DFT results

formula, space group, theory, result
hexagonal SrRh2Sn, P63/mmc, DFT (r2SCAN), Sr 4d partial density of states at the Fermi level per eV per Sr atom 0.12; Rh 4d partial density of states at the Fermi level per eV per Rh atom 0.36; Sn 5s partial density of states at the Fermi level per eV per Sn atom 0.033; Sn 5p partial density of states at the Fermi level per eV per Sn atom 0.37
Ba2PtBiN, P4/mmm, r2SCAN+rVV10, Ba 5d partial density of states at the Fermi level per eV per Ba atom 0.13; Pt 5d partial density of states at the Fermi level per eV per Pt atom 0.30; Bi 6s partial density of states at the Fermi level per eV per Bi atom 0.009; Bi 6p partial density of states at the Fermi level per eV per Bi atom 0.33; N 2p partial density of states at the Fermi level per eV per N atom 0.31
cubic CeV2Al20, Fd-3m, DFT (r2SCAN), Ce 5d partial density of states at the Fermi level per eV per Ce atom 0.40; Ce 4f partial density of states at the Fermi level per eV per Ce atom 1.87; V 3d partial density of states at the Fermi level per eV per V atom 0.76; Al 3p partial density of states at the Fermi level per eV per Al atom 0.17
hexagonal Ca5Rh3, P63/mcm, DFT (r2SCAN), Ca 3d partial density of states at the Fermi level per eV per Ca atom 0.25; Rh 4d partial density of states at the Fermi level per eV per Rh atom 0.33
tetragonal FeNi6As, P4/mmm, DFT (r2SCAN), Fe 3d partial density of states at the Fermi level per eV per Fe atom 0.18; Ni 3d partial density of states at the Fermi level per eV per Ni atom 0.86; As 4s partial density of states at the Fermi level per eV per As atom 0.030; As 4p partial density of states at the Fermi level per eV per As atom 0.38
Ca3YAg4, P4/mmm, DFT (r2SCAN), Ca 3d partial density of states at the Fermi level per eV per Ca atom 0.84; Y 4d partial density of states at the Fermi level per eV per Y atom 1.07; Ag 4d partial density of states at the Fermi level per eV per Ag atom 0.046
tetragonal Sr2Eu2SbAsO, I4mm, r2SCAN+rVV10, Sr 4d partial density of states at the Fermi level per eV per Sr atom 0.030; Eu 5d partial density of states at the Fermi level per eV per Eu atom 0.035; Eu 4f partial density of states at the Fermi level per eV per Eu atom 0.17; Sb 5s partial density of states at the Fermi level per eV per Sb atom 0.001; Sb 5p partial density of states at the Fermi level per eV per Sb atom 0.004; As 4s partial density of states at the Fermi level per eV per As atom 0.00
hexagonal Laves phase MgIr2, -, DFT (r2SCAN), Ir 5d partial density of states at the Fermi level per eV per Ir atom 0.95